Simulation summary

| formula | space group | theory | atomic volume [A^3/atom] |
|---|---|---|---|
| TaPd7 | I4/mmm | GFN1-xTB (tight binding) | 15.2 |
| La3In2Ga | P-3m1 | HSE06 hybrid DFT | 29.6 |